Computed values

When the reaction O-[C6H15Si]* + MoCl5 → O-MoCl4* + [C6H15Si]Cl at a full inhibitor layer of (tert-butyl)(dimethylamino)dimethylsilane (bound by SiMe2(tBu)(NMe2) + H* → SiC6H15* + C2H7N; 2.1 per nm²) on amorphous SiO2 with 4.1 OH/nm² (1.45 nm² supercell, gas pressure 10 Pa) is calculated with transition-state theory on optB88-vdW//r2SCAN+rVV10 (remark: not checked against measurements; a higher saddle may lie on the way; one patch of a glass that a learned potential made; the slab has a lower form; with estimated vibrations), the decadic logarithm of the rate coefficient in s⁻¹ for reaction out of the adsorbed state at 400 °C is -11.5.
We ran RPBE on interstitially dissolved C at the (103)[010] symmetric tilt boundary in C11b WSi2 (one impurity atom per 1.00 nm²) (remark: not checked against measurements) and found that its interstitial segregation energy from bulk WSi2 at the lowest-energy segregation site (negative if exothermic) is -2.61 eV.
We ran transition-state theory on r2SCAN+rVV10 on HfI4 adsorbed on a full inhibitor layer of acetylacetone (enol) (bound by Hacac → C5H7O2* + ½ H2; 2.5 per nm²) on pristine Ru(0001) (1.57 nm² supercell) (remark: not checked against measurements; with estimated vibrations) and found that its Arrhenius activation energy Ea,des for desorption of the intact molecule, T = 250 °C is 0.65 eV, its log10(A_des / s⁻¹) for molecular desorption at 250 °C is 17.8, its log10 of the rate constant for non-dissociative desorption in s⁻¹ at 150 °C is 10.0, its log10 of the rate constant for non-dissociative desorption in s⁻¹ at 250 °C is 11.5 and its log10 of the rate constant for non-dissociative desorption in s⁻¹ at 350 °C is 12.5.
We ran DFT (r2SCAN) on a Pt/a-ZrO2/Pt metal–insulator–metal (MIM) stack with (111) electrode faces (interface ID: 1) (remark: one small model of the interface) and found that its metal gate/oxide interface bond density for Pt-O bonds is 5.0 per nm², its arithmetic mean of the Pt-O bond lengths linking the electrode to the oxide is 2.10 Å, its metal gate/oxide interface bond density for Pt-Zr bonds is 6.9 per nm² and its arithmetic mean of the Pt-Zr bond lengths linking the electrode to the oxide is 3.04 Å.